compound  space group  functional  imaginary part of the dielectric constant due to interband transitions at 3 eV  imaginary part of the dielectric constant due to interband transitions at 5 eV
PdMg$_2$Sc$_3$  Cmmm  r²SCAN  6.8  7.9